Simulation summary

crystal & space group & method & remark & result \\
\hline
Li$_3$NiCr$_2$O$_6$ & P-1, triclinic & PBEsol+DMFT at 600 K, paramagnetic & - & largest instantaneous local magnetic moment along one axis from DMFT 3.04 Bohr magnetons; maximum persistent local magnetic moment along one axis in the paramagnetic state (DMFT) 2.9 Bohr magnetons; PM-phase electronic gap within DMFT 2.4 eV \\
CsTlCl$_2$ & Fm-3m, cubic & G₀W₀@r2SCAN & - & offset of the lowest direct bandgap above the fundamental bandgap in one-shot GW before excitonic corrections 0.33 eV \\
CsCl & P-6m2, hexagonal & r2SCAN+rVV10 & - & net spin moment 0.00 μ_B/atom \\
Y$_2$NbBe$_4$S & R3m, rhombohedral & r²SCAN & - & net spin moment 0.00 μ_B/atom \\
Ba$_2$SrZr$_2$O$_7$ & C2/m, monoclinic & r²SCAN & - & E$_f$ -3.47 eV/atom \\
MgTiN$_2$ & R-3m, rhombohedral & r²SCAN & - & ρ$_{calc}$ 4.26 g/cc; energy relative to competing phases -119 meV per atom; cohesive energy of the solid 5.56 eV/atom \\
CaCu$_2$S$_2$ & Pnnm, orthorhombic & r²SCAN & - & cell volume per atom 18.1 A^3/atom \\
MnAgF₃ & C2/m, monoclinic & r2SCAN+U & the magnetic order is undecided & largest site-resolved magnetic moment 4.20 Bohr magnetons; saturation magnetic polarisation J$_s$ 0.83 T; energy change from FM to the most stable non-FM ordering 0.0 meV per magnetic atom \\